First-principles data

Formula & Space group & System & Functional & Remark & Result \\
\hline
amorphous Si3N4 with 4.3 NH2 and 4.3 NH per nm² & - & reaction N-H* + Hf(NEtMe)4 → N-Hf(NEtMe)3* + HNEtMe (Hf(NEtMe)4 = tetrakis(ethylmethylamido)hafnium) at a full inhibitor layer of acetic acid (bound by AcOH + NH2* → C2H3O2* + NH3; 4.3 per nm²), 1.16 nm² cell & HSE06-D3(BJ)//r2SCAN+rVV10 & not checked against measurements; crowded by its periodic images; its edge-sharing tetrahedra may be unusually reactive; one patch of a glass that a learned potential made; the slab has a lower form & activation barrier (from the adsorbed state) 1.97 eV \\
monoclinic HfO2 & P21/c & interstitial N, net spin 1 μB at charge 0 and 0 μB at charge -1 & DD-r2SCAN & - & transition level above valence band (0/-1) 3.11 eV; transition level below conduction band (0/-1) 3.47 eV \\
amorphous In-Zn oxide (In:Zn = 1:3) & - & O vacancy (charge +1; the missing O was bonded to 2 In and 2 Zn; nearest metals Zn at 1.8 Å, In at 2.1 Å, Zn at 2.2 Å, In at 2.9 Å and Zn at 3.0 Å) & LAK on r2SCAN geometries & not checked against measurements; a learned potential made the glass; it may ionize in a larger cell; this form is never the stable one in HSE06 & standard deviation of the whole ESR pattern from In, Ga and H hyperfine splittings 106.1 mT; standard deviation of the whole ESR pattern from In, Ga and H hyperfine splittings (without the nucleus that adds most) 6.7 mT; participation ratio of the spin (as a share of a cell of about 150 atoms) 0.075 \\
hydroxylated α-Al$_{2}$O$_{3}$(0001) surface with 15.3 bridging OH groups per nm² & - & band of the O-H stretch of OH bonded to two Al (the lower in wavenumber of 2 such; one mode per cell) at the reacting site before the step O-H* + O-HfCl3* → (O)2HfCl2* + HCl (earlier: HfCl4 binds at O-H and loses Cl as HCl), 1.4 nm² per periodic cell & r2SCAN+rVV10 & such values missed their lab check in r2SCAN+rVV10 & harmonic wavenumber 3789 cm-1; anharmonic wavenumber (Morse estimate) 3601 cm-1; harmonic wavenumber with D in place of H 2756 cm-1 \\
2L InSe in the parallel AbbA BccB structure & - & under +1% biaxial strain, stacking listed bottom to top, anions in uppercase & optB86b-vdW & not checked against measurements & valence band maximum relative to the vacuum above -5.775 eV; conduction band minimum relative to the vacuum above -4.902 eV \\
acid-hydrolytic rupture of the Si–N linkage of Si(OH)$_{3}$-NH$_{2}$ (a molecular model of silicon nitride) by H$_{3}$O⁺ in aqueous media & - & 6 extra explicit H2O, [etchant] = 1 M, associative pathway & PBE0-D3(BJ)/SMD//B3LYP-D4 & this method missed its lab check; the change with temperature is unreliable; ωB97M-V's Si-N barriers are far below those from measured etch rates & log10 of the Eyring rate per bond in s⁻¹ (80 °C, 1 mol/L of etchant) 8.4; log10 of the Eyring rate per bond in s⁻¹ (160 °C, 1 mol/L of etchant) 8.4 \\
a-InGaO (In:Ga = 1:1) & - & O atom (bonded to 4 In; 3.39 Å from the defect) at an O vacancy (charge +2; the missing O was bonded to 2 In and 1 Ga; nearest metals In at 2.1 Å, Ga at 2.5 Å, In at 2.6 Å, In at 3.2 Å and In at 3.3 Å) & HSE06 on r2SCAN geometries & such values missed their lab check; a learned potential made the glass; includes a lasting rearrangement of the glass & quadrupole coupling C_Q of ¹⁷O 2.33 MHz \\
solid AlF$_{3}$ & R-3c & etch reaction AlF3(s) + NMe3(g) → AlF3(NMe3)(g) & rev-vdW-DF2//r2SCAN+rVV10 & only r2SCAN+rVV10 has a lab check's verdict & overall reaction energy per atom removed 0.93 eV \\
the gas-phase dissociative ionization e⁻ + CH2OMe → CH3OCH + H⁺ + 2 e⁻ & - & parent molecule: methoxymethyl radical & B2GP-PLYP-D3(BJ)//ωB97X-D3(BJ) & not checked against measurements & thermochemical threshold energy at 0 K 17.04 eV \\
a-InGaO (In:Ga = 3:1) & - & O atom (bonded to 4 In at 2.09 to 2.32 Å), defect-free quenched configuration #4 & r2SCAN with semicore states & such values missed their lab check; a learned potential made the glass & quadrupole coupling C_Q of ¹⁷O 3.37 MHz \\
α-quartz SiO2 & P3221 & F on O's site next to P on Si's site, charge +1, spin 1/2, about C1 symmetry, nucleus: O with 1 P at 1.53 Å and 1 Si at 1.68 Å, 1.53 Å from the atom with the most spin & r2SCAN on HSE06 geometries & this charge is never the stable one; in a test radical the isotropic part was over 25% off the all-electron value & isotropic ¹⁷O hyperfine coupling a -66.8 MHz; axial ¹⁷O hyperfine coupling b (A∥ = a + 2b) -19.2 MHz \\
the aqueous equilibrium [Sc(H2O)7]³⁺ + C2O4²⁻ ⇌ [Sc(C2O4)(H2O)5]⁺ + 2 H2O & - & ligand, in any protonation state: oxalate & PBE0-D3(BJ)/SMD//B3LYP-D4 with no outer waters & the same calculation in ωB97M-V/SMD missed its lab check; the method's mean absolute error on like measurements is 8.8 log units & log10 of the binding constant at 25 °C 21.9 \\
Mo(OH)_ads → Mo_ads + OH_ads on molybdenum (321) & - & - & harmonic transition-state theory on optB88-vdW//rev-vdW-DF2 & the same calculation in rev-vdW-DF2 missed its lab check on barriers & log10 of the forward rate constant in s⁻¹ (200 °C) 8.0; log10 of the forward rate constant in s⁻¹ (300 °C) 8.9; log10 of the forward rate constant in s⁻¹ (400 °C) 9.5; log10 of the backward rate constant in s⁻¹ (300 °C, per site at unit coverages) 6.6 \\
gaseous B(NCO)3⁺ & - & doublet, cation of: tris(isocyanato)borane & ωB97X-D3(BJ) & - & zero-point energy 1.214 eV \\
Cl-covered Si(111) & - & reaction GeCl2(g) + Cl* → GeCl3* (insertion in a surface bond) at a surface Si atom, 1.15 nm² cell & transition-state theory on HSE06-D3(BJ)//r2SCAN+rVV10 & not checked against measurements & log10 of the rate of crossing the barrier in s⁻¹ (from the gas at 1 Torr, per free site, 400 °C) -8.3; log10 of the rate of crossing the barrier in s⁻¹ (from the gas at 1 Torr, per free site, 600 °C) -6.2; log10 of the rate of crossing the barrier in s⁻¹ (from the gas at 1 Torr, per free site, 800 °C) -4.8; log10 of the rate of crossing the barrier in s⁻¹ (from the gas at 1 Torr, per free site, 1000 °C) -3.9; log10 of the rate constant of crossing the barrier in s⁻¹ (from the adsorbed state, 400 °C) -0.1; log10 of the rate constant of crossing the barrier in s⁻¹ (from the adsorbed state, 600 °C) 2.5 \\
monoclinic ZrO$_{2}$ & - & Ca substitutional on Zr, total magnetization (μB): 1 for q = -1, 0 for q = -2 & HISS & one charge is never the lowest (negative U); the host also self-traps holes; such values missed their lab check & vertical photoionization energy (hole release from charge -1) 2.95 eV \\
TiN & Fm-3m & free-standing 4.02 nm thick (100) film, 19 atomic layers, 300 K, current along [001] & PBEsol on rescaled r2SCAN geometries & not checked against measurements & ballistic conductance per width (Fermi level shifted by -0.2 eV) 54.0 G₀/nm; ballistic conductance per width (Fermi level shifted by -0.1 eV) 55.3 G₀/nm; ballistic conductance per width (Fermi level shifted by +0.1 eV) 58.4 G₀/nm; ballistic conductance per width (Fermi level shifted by +0.2 eV) 60.6 G₀/nm \\
2H-MoS2 (P63/mmc) with Ta on 2% of the Mo sites (3.7×10²⁰ cm⁻³) & - & bulk layered crystal, periodic array of neutral dopants, at the undoped r2SCAN+rVV10 lattice & r2SCAN on r2SCAN+rVV10 geometries & not checked against measurements & change from spin-orbit coupling in the Fermi level's depth in the band (undoped host with as many holes in rigid bands) 0.000 eV \\
amorphous SiOCN containing 11 atomic percent hydrogen (modeled as Si$_{40}$O$_{40}$N$_{18}$C$_{10}$H$_{14}$) & - & reaction Si-O + H2 → Si-H + H-O of one molecule with one Si-O bond, at one 1.66 Å bond picked for a low product, with the attacked Si bonded to 2 O, 1 N and 1 C, and the leaving O to 2 Si at an angle of 172° to the bond & PBE0-D3(BJ) on r2SCAN+rVV10 geometries & barely checked against measurements; the glass is a bond-switching model; probably about 0.2 eV too low, to judge by coupled cluster on molecules & transition-state energy (relative to the free gas and the empty glass) 2.10 eV; activation barrier (from the molecule's lowest state beside the bond) 2.09 eV \\
antipolar Pbca phase of Hf$_{0.5}$Zr$_{0.5}$O$_{2}$ with Be substituted on 6.25% of the cation sites and 3.12% of the O sites vacant for charge compensation & - & cell and ions relaxed to zero stress, single Hf$_{15}$Zr$_{15}$Be$_{2}$O$_{62}$ SQS cell & DFT (PBEsol) & not checked against measurements & shortest edge of the pseudocubic cell 5.023 Å; middle edge of the pseudocubic cell 5.077 Å; longest edge of the pseudocubic cell 5.202 Å \\
Ga$_{2}$O$_{3}$ in the amorphous phase & - & O atom (bonded to 3 Ga; 2.85 Å from the defect) at an O vacancy holding one H (charge -1; as H on metal; the missing O was bonded to 3 Ga; nearest metals Ga at 1.6 Å, Ga at 1.9 Å, Ga at 2.4 Å, Ga at 3.2 Å and Ga at 3.5 Å) & HSE06 on r2SCAN geometries & such values missed their lab check; a learned potential made the glass; metals trap two of the electrons, and in HSE06 such forms are almost never as stable as charge +1 & quadrupole coupling C_Q of ¹⁷O 5.64 MHz \\
P42/nmc ZrO$_{2}$ containing 3.12 cation% La, 3.12 cation% Al and compensating vacancies on 1.56% of O sites & - & cell and ions relaxed to zero stress, single Zr$_{30}$LaAlO$_{63}$ SQS cell & DFT (PBEsol) & not checked against measurements & shortest edge of the pseudocubic cell 5.083 Å; middle edge of the pseudocubic cell 5.087 Å; longest edge of the pseudocubic cell 5.173 Å \\
hydrogenated amorphous silicon, with 10% H (modelled as H12Si108) & - & reaction Si-H + H2O → Si-OH + H2 of one molecule with one Si-H bond, at one 1.49 Å bond picked as typical, with the attacked Si bonded to H at 1.49, H at 1.49, Si at 2.34 and Si at 2.36 Å, and the leaving H to 1 Si & rev-vdW-DF2 on r2SCAN+rVV10 geometries & barely checked against measurements; a learned potential made the glass; probably about 0.2 eV too low, to judge by coupled cluster on molecules & activation barrier (from the molecule's lowest state beside the bond) 0.95 eV \\
ferroelectric Pca2_1 Hf$_{0.5}$Zr$_{0.5}$O$_{2}$(111) film sandwiched between Ru(0001) electrodes under short-circuit conditions & - & ordered alloy, 6 cation layers thick, Ru (hcp) strained to the film's in-plane lattice, single up-polarized domain, abrupt interfaces, polarization zero at cubic fluorite, top interface enriched by 1/4 O per topmost cation & PBEsol on r2SCAN+rVV10 geometries & not checked against measurements & shift of the top interface's electron barrier from the stoichiometric interface's -0.04 eV \\